{"formula": "TaTiSi3C5", "sg": "Cm", "case": "+2% uniaxial strain along [001]", "xc": "DFT-PBEsol", "DOS within ~0.2 eV of EF [states/eV per atom]": 0.175, "strain energy Es [meV atom⁻¹]": 4.606, "uniaxial stress (tension positive) [GPa]": 6.680}
{"formula": "Al2CdB6", "sg": "#191", "xc": "DFT-PBEsol", "DOS within ~0.2 eV of EF [states/eV per atom]": 0.104}
{"formula": "Mg6GaAl", "sg": "P4/mmm", "xc": "DFT (LDA)", "DOS within ~0.2 eV of EF [states/eV per atom]": 0.382, "Voigt–Reuss–Hill shear modulus [GPa]": 26.22, "Young's modulus (Voigt–Reuss–Hill average) [GPa]": 67.09, "C11 [GPa]": 80.06, "C12 [GPa]": 37.20, "C13 [GPa]": 35.33}
{"formula": "ScLu3Ge4", "sg": "#8", "xc": "rev-vdW-DF2", "DOS within ~0.2 eV of EF [states/eV per atom]": 0.458}
{"formula": "CuCoP", "sg": "#216", "case": "constrained to the CoCuAs lattice", "xc": "r2SCAN+rVV10", "DOS within ~0.2 eV of EF [states/eV per atom]": 0.431, "average Fermi velocity [10⁵ m/s]": 6.131, "DOS spin polarization near EF [%]": 5.55, "maximum spin magnetic moment on a single atom [μB]": 1.475}
{"formula": "SiGe", "sg": "I-4m2", "xc": "SCAN", "DOS within ~0.2 eV of EF [states/eV per atom]": 0.336, "average Fermi velocity [10⁵ m/s]": 13.73}
{"formula": "Al4Cu2Ni", "sg": "#65", "case": "constrained to the IrCu2Al4 lattice", "xc": "DFT-PBEsol", "DOS within ~0.2 eV of EF [states/eV per atom]": 0.203, "Voigt–Reuss–Hill shear modulus [GPa]": 67.78, "Young's modulus (Voigt–Reuss–Hill average) [GPa]": 167.5, "Hill-averaged Poisson ratio": 0.235, "speed of sound (longitudinal, polycrystalline) [km s⁻¹]": 6.332, "vt (polycrystal) [km s⁻¹]": 3.725}
{"formula": "NiRu2Mo", "sg": "#123", "xc": "rSCAN", "DOS within ~0.2 eV of EF [states/eV per atom]": 0.644, "average Fermi velocity [10⁵ m/s]": 4.711}